r2SCAN+rVV10 shifted to the HSE06 gap run on C9H10EuNO12 (space group P-1) finished: optical absorption edge at 1 μm⁻¹ (direct transitions only) = 2.95 eV, calculated E_onset − E_g = 0.01 eV, optical absorption edge at 10 μm⁻¹ (direct transitions only) = 6.07 eV, α_dir(589 nm) = 0.00 per μm, ideal PCE at 0.5 μm absorber thickness (direct transitions only) = 4.8 %